First-principles data

formula; symmetry; system; method; result
orthorhombic ordered W₀.₅Mo₀.₅GeSi; Amm2; -; GGA-PBE; longest distance from Mo to its first shell of neighbours 2.747 Å
orthorhombic Mo₃ReS₈; Pmm2; under uniaxial strain of +3% in the [100] direction; PBE+D3(BJ); "longest distance from Mo to its first shell of neighbours 2.422 Å; mean transverse strain -0.661 %"
monoclinic TaW₃Mo₂; Cm; under uniaxial strain of -3% in the [010] direction; r²SCAN; "longest distance from Mo to its first shell of neighbours 2.793 Å; mean transverse strain 0.998 %"
MoTe2; P21/m; +3% biaxial strain in the (001) plane; PBE+D3(BJ); "longest distance from Mo to its first shell of neighbours 2.983 Å; strain normal to the (001) plane -2.591 %"
orthorhombic TaMoGeSi₃; Amm2; -; GGA-PBEsol; longest distance from Mo to its first shell of neighbours 2.686 Å
Ta2Nb2Mo2C3; C2/m; -3% biaxial strain in the (001) plane; GGA-PBEsol; "longest distance from Mo to its first shell of neighbours 2.154 Å; strain normal to the (001) plane 1.849 %"
orthorhombic ordered VW₀.₅Mo₀.₅S₄; Pmm2; (010)-plane biaxial strain: -0.75%; PBE+D3(BJ); "longest distance from Mo to its first shell of neighbours 2.385 Å; strain normal to the (010) plane 0.275 %"
orthorhombic Mo₂CrN₃; Cmc2₁; (001)-plane biaxial strain: -1.2%; GGA-PBEsol; "longest distance from Mo to its first shell of neighbours 2.181 Å; strain normal to the (001) plane 0.782 %"
monoclinic MoFeAl₆; C2/m; (100)-plane biaxial strain: -2.4%; GGA-PBEsol; "longest distance from Mo to its first shell of neighbours 2.820 Å; strain normal to the (100) plane 1.524 %"
monoclinic Mo₂CoS₄; C2/m; (010)-plane biaxial strain: -1.5%; GGA-PBE; "longest distance from Mo to its first shell of neighbours 2.942 Å; strain normal to the (010) plane 1.009 %"
MoCr2Si6; C222; +1% biaxial strain in the (001) plane; GGA-PBE; "longest distance from Mo to its first shell of neighbours 2.622 Å; strain normal to the (001) plane -0.525 %"
orthorhombic ordered W₀.₇₅Mo₀.₂₅Se₂; Pmm2; -; PBE+D3(BJ); longest distance from Mo to its first shell of neighbours 2.531 Å